DFT results

compound	symmetry	case	method	average DOS within approximately ±0.2 eV of the Fermi level [states/eV per atom]	direction-averaged Drude plasma frequency [eV]	free-carrier plasma energy in the ab plane [eV]	ħω_p,c [eV]	direction-averaged ρλ [10⁻¹⁶ Ω m²]	(ρλ)_ab [10⁻¹⁶ Ω m²]
CaGa2Si2	P-3m1	on the lattice of LaGa2Si2	r2SCAN meta-GGA	0.277	3.638	3.996	2.786	25.13	21.09